DFT results

[PBEsol + defect scattering theory] tetragonal MoSi2 in I4/mmm, S at the Si position (S_{Si}) (remark: not checked against measurements; only the initial slope, as a whole at.% may add far less; may not be converged with the cell's size): isotropic average of the dilute-limit defect resistivity per at.% = 41.6 μΩ cm per at.%